Calculated properties

Q: What does HSEsol give for a 2D sheet of VSn3S3Se5 (No. 6) (thickness of 2 layers)?
A: The net moment is 0.1 μB/atom.

Task: estimate the DFT-r2SCAN result for FeAsO4(100) surface (No. 31) (film thickness 8.7 Å) (remark: not the ground state).
Answer: mean distance to the nearest neighbour 1.737 Å, distance between the film's outermost nuclei 8.298 Å and shortest distance between two atoms 1.669 Å

Q: What does PET-OMAD-S (machine-learned potential) give for BaAg2In2(100) surface (No. 129) (film thickness 9.5 Å) (remark: doubtful: the cells may differ in a second way, such as a distortion that only some of them made, so their differences needn't come from the stated change)?
A: The surface energy is 0.6 J/m2.

Task: estimate the r²SCAN+rVV10 result for Cu2Te (Cmcm).
Answer: density of states within about 0.2 eV of the Fermi level 0.408 states/eV per atom

Q: What does DFT-r2SCAN give for SrNiSO2 (No. 63) (remark: doubtful: the cell and its end members may not have kept one structure)?
A: The energy of mixing from SrNiO3 and SrNiS3 in the P63/mmc structure is 108.9 meV/atom.

Task: estimate the DFT-r2SCAN result for a (110)-cut slab of Hf3RuZn2 (~9 Å thick, outermost Ru replaced by Co).
Answer: density of states within about 0.2 eV of the Fermi level 0.671 states/eV per atom

Q: What does BEEF-vdW give for W substituting for Nb in Nb2Ga3Al3 (P-4m2) (1 in 8) (remark: doubtful)?
A: The substitution energy is 1.4 eV.

Task: estimate the r²SCAN+D3(BJ) result for Ag4SiSe4 (No. 8).
Answer: hole mass (harmonic mean over directions) 1.492 m_e

Q: What does DFT-PBEsol give for arsenic at the sulfur position (next to 1 Bi and 2 In) in Bi2InS4I (No. 12) (site fraction 1/24)?
A: The calculated widest gap near the Fermi level is 0.827 eV and the calculated gap between filled and empty levels is 0.048 eV.

Q: What does DFT-HSE06 give for chromium at the niobium position in trigonal LiNbO3 (site fraction 1/8) (remark: doubtful: it includes the strain energy of another functional's geometry)?
A: The substitution energy is 5.6 eV.

Q: What does PET-MAD-S 1.6 (machine-learned potential) give for AuSn4Sb3 (No. 31)?
A: The volume is 35 Å³/atom.

Q: What does DFT-r2SCAN give for lead at the germanium position (site 3 of 3) in Sr4SiGe3 (No. 25) (site fraction 1/12)?
A: The substitution energy is 0.3 eV.